DFT results

Hg substituting for Zn in Ti3WZn2 (P4/mmm) (1 in 8) was studied in HSE06, where its near-Fermi-level density of states (DOS, window half-width ≈ 0.4 eV) equals 0.579 states/eV per atom.

Substitutional Pd on the Cu site in Sr₂CuO₃ (distrontium cuprate) (Immm) (on 1 of 5 sublattice sites) was studied in PBEsol, where its near-Fermi-level density of states (DOS, window half-width ≈ 0.4 eV) equals 0.110 states/eV per atom.

Within PBEsol, the (100) surface of Sr3As2 (Immm) (9.1 Å film) is found to have a calculated band-gap energy of 0.0 eV.

Ru3CoAl4 (Fmmm) was studied in r²SCAN, where its near-Fermi-level density of states (DOS, window half-width ≈ 0.4 eV) equals 0.631 states/eV per atom.

Within N12, a neutral Ga vacancy defect in Ta₂IrGa₃ (P6₃/mmc) (periodic cell with 36 atoms) (remark: doubtful: the average over energy may be far from the value at the Fermi level itself, and can even change the other way) is found to have a near-Fermi-level density of states (DOS, window half-width ≈ 0.4 eV) of 0.544 states/eV per atom.

ZrMoWO₈ (P3m1) was studied in rev-vdW-DF2, where its volume equals 16 Å³ per atom.

The (100) surface of Cs₂PbCl₂Br₂ (I4/mmm) (slab thickness = 8.4 Å) was studied in r²SCAN, where its IP equals 5.5 eV.

Within HISS, Mg₃RuPd₂Ge₃ (P6̄2m) is found to have a calculated band-gap energy of 0.0 eV.

Substitutional Rh on the Ti site (site 2 of 2) in D024 TiPt₃ (P6₃/mmc) (on 1 of 12 sublattice sites) was studied in r²SCAN, where its length of lattice vector a equals 5.550 Å, its c-axis lattice parameter equals 9.039 Å, its average distance from the impurity site to the 12 nearest atoms equals 2.809 Å and its per-atom volume change ΔV/V0 equals -0.027 %.

Substitutional P on the O site (3-fold site) in CaCuO₂ (Cmcm) (on 1 of 16 sublattice sites) was studied in PBEsol, where its near-Fermi-level density of states (DOS, window half-width ≈ 0.4 eV) equals 0.244 states/eV per atom.

Substitutional Ag on the Ge site (site 2 of 2) in HfGe₃O₈ (P2/m) (on 1 of 12 sublattice sites) was studied in r²SCAN, where its calculated HOMO-LUMO gap equals 0.477 eV.

Within r²SCAN, TbTlSe₂ (R3̄m) is found to have a near-Fermi-level density of states (DOS, window half-width ≈ 0.2 eV) of 1.223 states/eV per atom, an average Fermi velocity of 0.502 10⁵ m/s, a spin polarization P close to the Fermi level of -98.91 % and a max. atomic spin moment ms of 5.798 μB.

Within PBEsol, RhSbO₄ (P2₁/c) is found to have an average electron effective mass of 0.55 m₀.

Within r²SCAN, a neutral Al interstitial in HfPdSi (Pnma) (24-atom cell) is found to have a largest host-atom relaxation distance of 1.172 Å.

Substitutional Mn on the Ni site in NiSi₂ (nickel disilicide) (I4/mmm) (-0.75% biaxial strain in the (001) plane, 1/8 doping) was studied in WC, where its near-Fermi-level density of states (DOS, window half-width ≈ 0.4 eV) equals 0.240 states/eV per atom.

Substitutional S on the P site in Y₈GeP₃Se₄ (R3̄m) (on 1 of 6 sublattice sites) was studied in HISS, where its near-Fermi-level density of states (DOS, window half-width ≈ 0.4 eV) equals 0.271 states/eV per atom.

Within r²SCAN, Ru₂CoAl₃ (P3̄m1) is found to have a formation enthalpy of -0.7 eV per atom.

Within PBEsol, a slab model of the (001) surface of Pd₃AuSn (thickness ≈ 9 Å, indices referred to the ordered cell, Ag substituted for the outermost Sn) is found to have a mean NN distance of 2.711 Å, a thickness d from the bottommost to the topmost atom of 6.981 Å and a nearest-neighbor distance between a substituted site and the rest of the film of 2.792 Å.

SnVPtS6 (Cm) was studied in rev-vdW-DF2 (remark: doubtful: the cell and its end members may not have kept one structure), where its SnPt₂S₆–SnV₂S₆ mixing energy (C2/m endmembers as reference) equals 44.38 meV atom⁻¹.

AuCu₂In₄ (C2/m) was studied in mBEEF, where its calculated band-gap energy equals 0.0 eV.

The (100) surface of Y2ZrP3 (I4/mmm) (7.7 Å film) was studied in PBEsol, where its near-Fermi-level density of states (DOS, window half-width ≈ 0.2 eV) equals 0.350 states/eV per atom.

Within r2SCAN+D3(BJ), HfTe₂Se (Pm) is found to have a formation enthalpy of -0.9 eV per atom.

Within PET-OMat-S (machine-learned potential), substitutional Sc on the Zr site (12-fold site) in Zr₅Te₄ (I4/m) (on 1 of 15 sublattice sites) is found to have a substitutional energy of 0.3 eV.

The (010) surface of Pb₃CdSnTe₅ (Cm) (slab thickness = 9.0 Å) was studied in PET-OMat-S (machine-learned potential), where its surface formation energy equals 0.1 J/m^2.